Computed values

* orthorhombic Ti2N2S [#36]: DFT (PBEsol) electron effective mass 0.97 electron masses
* Hf4SiCN2 [C2/m], neutral C interstitial, 24-atom cell: DFT (PBE) largest shift of a host atom 0.246 Å
* rhombohedral MnZn4Se5 [#160], (11-20) surface plane, film 6.1 angstroms in thickness: DFT (PBE) magnetic moment 0.50 μB per atom
* cubic ordered PbTe0.25Se0.75 [#221]: GFN1-xTB (tight binding) shear modulus (Hill average) 49.20 GPa, Young's modulus (Hill average) 126.3 GPa, energy of mixing from PbSe and PbTe in the Fm-3m structure 33.24 meV/atom, Poisson's ratio (Hill average) 0.284, longitudinal speed of sound in a polycrystal 4.232 km/s, transverse speed of sound in a polycrystal 2.324 km/s